formula, theory, remark, closest S separation at the diffusion saddle point (lowest-barrier hop) [Å], zTS − z_top(clean) for the lowest-barrier hop [Å], Bader charge at the saddle point of the lowest-barrier hop [e], "absolute value of the Hirshfeld-projected spin moment on the adatom, easiest-hop TS [μ_B]"
single Sb atom adsorbed on monolayer 1T-PtS2, r²SCAN+rVV10, functionals disagree on its spin, 2.83, 2.13, 0.43, 1.70